Calculated properties

With DFT (r2SCAN), we obtain for Al on In's site next to Zr on In's site in bixbyite In2O3 in Ia-3 (charge +1, on the In site with 6 O at 2.18 Å and the In site with 6 O at 2.13 to 2.23 Å) (remark: such values missed their lab check, which had only other elements) an In 3d binding energy shift relative to defect-free bulk in the initial-state approximation (single atom 2.7 Å from the defect centre) of 0.41 eV, an In 3d binding energy shift relative to defect-free bulk in the initial-state approximation (single atom 3.8 Å from the defect centre) of 0.29 eV, an In 3d binding energy shift relative to defect-free bulk in the initial-state approximation (single atom 3.9 Å from the defect centre) of 0.47 eV, an In 3d binding energy shift relative to defect-free bulk in the initial-state approximation (single atom 4.4 Å from the defect centre) of 0.24 eV, an In 3d binding energy shift relative to defect-free bulk in the initial-state approximation (single atom 4.6 Å from the defect centre) of 0.24 eV and an In 3d binding energy shift relative to defect-free bulk in the initial-state approximation (single atom 5.3 Å from the defect centre) of 0.42 eV.